Crystal, Symmetry, System, Functional, Remark, Surface energy [J/m²], experimental value
CaCdF4, P4/mmm, "(101) slab, 9.5 Å thick film", revPBE+D3(BJ), doubtful: it includes the strain energy of another functional's geometry, 0.6, -
Cu2Al3, P-3m1, "(0001) surface, 10.0 Å film", PW91, doubtful: it includes the strain energy of another functional's geometry, 1.1, -
NiCu5, C2/m, "(100) surface, 6.1 Å film", PET-MAD-S 1.6 (machine-learned potential), -, 1.7, -
LiRh, P-6m2, "(11-20) slab, 6.6 Å thick film", PBEsol, -, 1.8, -
PbSe2Ta, P-6m2, "(11-20) slab, 5.2 Å thick film", PBEsol, doubtful: it includes the strain energy of another functional's geometry, 1.0, -
HfZr3, P63/mmc, "(0001) surface, 5.1 Å film", MACE-MPA-0 (machine-learned potential), -, 1.4, -
CoFeNi, Imm2, "(100) slab, 4.8 Å thick film", MEAM (force field), -, 2.2, -
NaAlO2, Pna21, "(010) surface, 7.1 Å film", PBE, -, 1.4, -
NiCu4, R-3m, "(10-11) surface, 6.5 Å film", EAM (force field), -, 2.3, -
TiNiAl4, Amm2, "(010) surface, 5.9 Å film", PBEsol, -, 1.7, -
GaPbY, P-62m, "(10-10) slab, 19.9 Å thick film", SevenNet-0 (machine-learned potential), -, 0.7, -
Ba2LaO6Sb, C2/m, "(010) slab, 9.1 Å thick film", rev-vdW-DF2, doubtful: it includes the strain energy of another functional's geometry, 1.5, -
Ag, Fm-3m, "(001) surface, 16.2 Å film", PBEsol, -, 1.1, Ag (Fm-3m): mean surface energy = 1.1 J/m² (at the melting point)
SiO2, C2221, "(110) surface, 13.0 Å film", rev-vdW-DF2, doubtful: it includes the strain energy of another functional's geometry, 1.8, SiO2 (amorphous): mean surface energy = 0.26 J/m² (siloxane (Si-O-Si) surface)
FeNi3, I4/mmm, "(100) slab, 3.5 Å thick film", PBEsol, doubtful: it includes the strain energy of another functional's geometry, 2.9, -
Al3AsGa2Sb4, Imm2, "(100) slab, 8.7 Å thick film", PBE, -, 0.5, -
TiPtSiGe, Pmc21, "(010) surface, 19.6 Å film", PET-OMAD-S (machine-learned potential), -, 1.6, -
GaSe, P63/mmc, "(11-20) slab, 7.7 Å thick film", PBE, "doubtful: the cells may differ in a second way, such as a distortion that only some of them made, so their differences needn't come from the stated change", 0.1, -
N2TaV, P-6m2, "(11-20) slab, 8.5 Å thick film", PBEsol, -, 3.3, -
Ag2CuSn, Pm, "(010) slab, 20.6 Å thick film", PBEsol, -, 0.8, -
alpha-PbO2-type SnO2, Pbcn, "(010) surface, 8.7 Å film", rigid-ion Morse (force field), -, 1.9, -
orthorhombic AsCr, -, "(100) slab, 5.6 Å thick film", PBEsol, "doubtful: the cells may differ in a second way, such as a distortion that only some of them made, so their differences needn't come from the stated change", 1.9, -
CuSn4, Ccce, "(110) slab, 11.1 Å thick film", LDA, doubtful: it includes the strain energy of another functional's geometry, 0.6, -
orthorhombic PdSi, -, "(001) slab, 12.2 Å thick film", PET-OMAD-S (machine-learned potential), -, 1.7, -